Simulation summary

optPBE-vdW gives PtTa2Te5Se (Cm) (remark: doubtful: it includes the strain energy of another functional's geometry) a ΔEf of -0.35 eV atom⁻¹.
HSE06 gives GdCuGe (P63/mmc) (remark: doubtful: it includes the strain energy of another functional's geometry) a ΔEf of -0.72 eV atom⁻¹.
r²SCAN+SOC gives Nb2S (C2/m) (remark: doubtful: it includes the strain energy of another functional's geometry) a ΔEf of -0.80 eV atom⁻¹.
MACE-MPA-0 (machine-learned potential) predicts that FeAl5Cd (Ama2) has a ΔEf of -0.09 eV atom⁻¹.
MS2 gives ScPtSn (P-62m) a ΔEf of -1.09 eV atom⁻¹.
GAM gives NaCaNi4In4 (P-1) a ΔEf of 0.13 eV atom⁻¹.
r2SCAN gives ordered AlAs0.25Sb0.75 (P3m1) a ΔEf of -0.32 eV atom⁻¹.
r2SCAN predicts that Ba3SrCa4Bi4S2 (Amm2) has a ΔEf of -1.54 eV atom⁻¹.
PBEsol+D3(BJ) gives In3P2As (Pm) (remark: doubtful: it includes the strain energy of another functional's geometry) a ΔEf of -0.14 eV atom⁻¹.
HSE06 gives LaScIn (P4/nmm) (remark: doubtful: it includes the strain energy of another functional's geometry) a ΔEf of -0.44 eV atom⁻¹.
r2SCAN gives BeCdSe2 (Pmc21) a ΔEf of -0.80 eV atom⁻¹.
r2SCAN predicts that TiMoSn (I4/mmm) has a ΔEf of -0.17 eV atom⁻¹.
HSE06 gives Ba2OHI (C2/m) a ΔEf of -1.92 eV atom⁻¹.
PBEsol gives MnNbO4 (I-4m2) a ΔEf of -2.27 eV atom⁻¹.
When Ce2S3 (phase not stated) is measured, the formation enthalpy is -284 kcal/mol (298 K). MACE-MPA-0 (machine-learned potential) predicts that dicerium trisulfide (Pnma) has a ΔEf of -2.03 eV atom⁻¹.
r2SCAN predicts that Ir3B2 (Fdd2) has a ΔEf of -0.21 eV atom⁻¹.
SevenNet-0 (machine-learned potential) gives CaRhZn (Pnma) a ΔEf of -0.49 eV atom⁻¹.
PBEsol predicts that Ti2WCu4Al (P21/m) has a ΔEf of -0.03 eV atom⁻¹.
r2SCAN gives GaAl3P3Bi (R3m) a ΔEf of -0.42 eV atom⁻¹.
r2SCAN gives Sr2ScCuO6 (Fm-3m) a ΔEf of -2.32 eV atom⁻¹.
As measured, PtS (cooperite, P42/mmc) has a formation enthalpy of -81.6 kJ/mol, or -0.423 eV/atom. PET-OMat-S (machine-learned potential) gives PtS (P42/m) a ΔEf of -0.40 eV atom⁻¹.
LAK predicts that SnPbGe5Se5Te2 (Imm2) (remark: doubtful: it includes the strain energy of another functional's geometry) has a ΔEf of -0.11 eV atom⁻¹.
r2SCAN predicts that Sr4Ni3PdSe8 (C2/m) has a ΔEf of -1.23 eV atom⁻¹.
PET-OMAD-S+D3(BJ) (machine-learned potential) gives CuAuBi2Te6 (Cm) a ΔEf of 0.04 eV atom⁻¹.
PET-MAD-S 1.6 (machine-learned potential) gives AgCu6 (R-3) a ΔEf of 0.06 eV atom⁻¹.
optB88-vdW predicts that TiNb2Ga2 (P4/mbm) (remark: doubtful: it includes the strain energy of another functional's geometry) has a ΔEf of -0.34 eV atom⁻¹.
PBEsol gives PuRu (Pm-3m) (remark: doubtful) a ΔEf of -0.26 eV atom⁻¹.
r2SCAN predicts that SrAgAl3Ga3 (P4mm) has a ΔEf of -0.26 eV atom⁻¹.
LDA predicts that Ti3Cu3O (Fd-3m) (remark: doubtful: it includes the strain energy of another functional's geometry) has a ΔEf of -0.99 eV atom⁻¹.
PET-OMat-S (machine-learned potential) gives NbMoCr3C2 (Cm) a ΔEf of -0.14 eV atom⁻¹.
N12 predicts that ordered Sr0.5Ca0.5Te2 (P4/nbm) has a ΔEf of -0.98 eV atom⁻¹.
PBEsol gives YbPd4Pt (Cmmm) (remark: doubtful: two programs disagree under PBEsol) a ΔEf of -0.47 eV atom⁻¹.